We ran DFT (PBEsol) on the Ga2In2PSb3 (11-20) surface in P3m1 (t_film = 8.7 Å) and found that its surface energy σ is 0.4 J/m2.

When Zr4Ir4SiGe3 in Pm is calculated with DFT (PBEsol), the E_form is -1.0 eV atom⁻¹.

We ran LAK on dihafnium silicide (Hf2Si) in I4/mcm and found that its mean density of states in a window of roughly ±0.4 eV centred on E_F is 0.358 states/eV per atom.

We ran HSEsol on the Ni3Co4 (0001) surface in P6_3/m (t_film = 4.0 Å) (remark: doubtful) and found that its electron work function is 4.4 eV.

We ran PET-OMat-S (machine-learned potential) on Mo2Nb in I4/mmm and found that its Hill-averaged shear modulus G_H is 86.36 GPa, its E_VRH is 229.8 GPa, its elastic stiffness c11 is 387.0 GPa, its elastic stiffness c12 is 147.9 GPa, its elastic stiffness c13 is 148.4 GPa and its elastic stiffness c33 is 368.0 GPa.

When a film, in (110) orientation, of ordered Cd0.5Zn0.5S (thickness ≈ 10 Å, indexed as {21-30} in the underlying hexagonal cell, Te substituted for the outermost S) is calculated with AM05, the calculated electronic band gap is 1.4 eV.

When the (100) surface of LiAgSO4 in I-4 (12.7 Å film) is calculated with hybrid DFT (HSE06), the calculated electronic band gap is 4.7 eV.

We ran MACE-MPA-0 (machine-learned potential) on In_Zn (next to 6 Pd and 8 Zn) in Zn3Pd2 in R-3m (1/21 substitution) and found that its substitution energy E_sub is 0.3 eV.

We ran DFT (r2SCAN) on Zn_Pd (next to 7 Ge and 1 Pd) in Pd3Ge4 in R-3m (1/12 substitution) and found that its substitution energy E_sub is 1.2 eV.

We ran hybrid DFT (HSE06) on ordered Mg0.625Zn0.375Se in Cmm2 and found that its cell parameter a is 8.266 angstrom, its lattice parameter b is 8.269 angstrom and its unit-cell parameter c is 11.73 angstrom.

We ran hybrid DFT (HSE06) on In_Cd (site 1 of 3) in ZnCd3Mg2S6 in P3m1 (1/12 substitution) (remark: doubtful: it includes the strain energy of another functional's geometry) and found that its substitution energy E_sub is 1.4 eV.

We ran vdW-DF2 on Ag_Tl (site 2 of 2) in TlAuSb in Pna2_1 (1/8 substitution) and found that its substitution energy E_sub is 0.5 eV.

We ran DFT (PBEsol) on As_P in Pd4LaP2 in P4_2/mnm (1/8 substitution) and found that its mean density of states in a window of roughly ±0.4 eV centred on E_F is 0.621 states/eV per atom.

We ran HSEsol on V_Zr^{0} (next to 5 N and 2 O) in Zr5N5O2 in C2/m (supercell of 36 atoms) and found that its mean density of states in a window of roughly ±0.4 eV centred on E_F is 0.102 states/eV per atom.

We ran PBEsol+D3(BJ) on a freestanding sheet of Ge3As2P in C2/m (2L) and found that its ionisation energy is 4.9 eV.

We ran DFT (PBEsol) on ZnHg3MgTe5 in R3m and found that its E_form is -0.3 eV atom⁻¹.

When a neutral Se vacancy (site 4 of 4) in a sheet of WV3Se8 (36-atom cell, from the pure elements) is calculated with DFT (r2SCAN) (remark: doubtful: it includes the strain energy of another functional's geometry), the defect formation enthalpy ΔH_f is 2.0 eV.

We ran hybrid DFT (HSE06) on the AuPtCa4 (101) surface in P4/mmm (t_film = 8.1 Å) and found that its electron work function is 2.8 eV.

When a sheet of Bi2SSeI2 in Pm (1 layer) is calculated with HSE06+D3 (remark: doubtful), the ionisation energy is 6.6 eV.

When the (100) surface plane of barium metaniobate (BaNb2O6) in Pbam (t_film = 9.1 Å) is calculated with r2SCAN+D3(BJ)-ATM, the ionisation energy is 6.1 eV.

We ran hybrid DFT (HSE06) on the (001) surface plane of silver metaborate (AgBO2) in C2/c (t_film = 11.4 Å) and found that its mean NN distance is 1.602 angstrom, its distance between the top and bottom atomic planes of the slab is 10.68 angstrom and its minimum interatomic distance is 1.289 angstrom.

We ran rev-vdW-DF2 on Sb_Se (site 6 of 8) in a sheet of Pt4HfS2Se8 (1/16 substitution) (remark: doubtful) and found that its electron work function is 5.5 eV.

We ran hybrid DFT (HSE06) on WTi2P2 in P4/mbm and found that its elastic stiffness c33 is 312.6 GPa, its elastic stiffness c44 is 131.4 GPa, its ν (Hill average) is 0.253, its isotropic aggregate V_P is 6.639 km s⁻¹, its speed of sound (shear waves, polycrystal) is 3.817 km s⁻¹ and its elastic-constant Debye temperature T_D is 525.4 K.

When Pt2Rh2Ti3 in C2/m is calculated with DFT (r2SCAN), the cell parameter a is 8.532 angstrom, the lattice parameter b is 3.896 angstrom, the unit-cell parameter c is 6.538 angstrom, the ρ_calc is 11.66 g/cm³, the mean NN distance is 2.596 angstrom and the angle between the a and c axes of the conventional cell is 104.2 deg.